DFT results

Q: What does DFT-PBEsol give for carbon at the coincidence-lattice interface between the (111) face of Ir and the (001) face of TiN (one solute atom per 1.02 nm², with TiN strained 3.6% and 0.3% to fit a 16:11 surface-cell match at 4.3° rotation) (remark: the same calculation in r2SCAN missed its lab check; an idealized interface, with no sites tried inside the TiN)?
A: The solute-induced change in the work of separation per solute atom in the Rice-Wang model, solute on the Ir side after fracture (negative = embrittling) is 0.38 eV.

Task: estimate the DD-PBE0 on HSE06 geometries result for gallium-site gold (Au_Ga) in InGaZnO4 (indium gallium zinc oxide) (#10) (Ga and Zn arranged in rows, -1 charge state, total spin 1/2, symmetry close to Cs).
Answer: total spin-up minus spin-down population of the Au atoms 0.54 electrons, total spin-up minus spin-down population of the Ga atoms 0.00 electrons, total spin-up minus spin-down population of the In atoms 0.00 electrons, total spin-up minus spin-down population of the O atoms 0.46 electrons and total spin-up minus spin-down population of the Zn atoms 0.00 electrons

Task: estimate the PBEsol on HSE06 geometries result for the sodium-vacancy pair (Na_Mg–Vac_O) in MgO (magnesium monoxide) (charge state 0, S = 1/2, approximately C_4v symmetry).
Answer: total spin-up minus spin-down population of the Mg atoms 0.66 electrons, total spin-up minus spin-down population of the Na atoms 0.10 electrons and total spin-up minus spin-down population of the O atoms 0.24 electrons

Q: What does PBEsol on r2SCAN geometries give for dissolved Ni in TiSi2 (Cmcm) (rich limits set by the pure elements or spontaneous vacancies, ignoring other compounds) (remark: not checked against measurements)?
A: The activation energy for interstitial diffusion at equilibrium under Ti-rich conditions, referenced to the most stable site is 4.79 eV and the activation energy for interstitial diffusion at equilibrium under Si-rich conditions, referenced to the most stable site is 3.78 eV.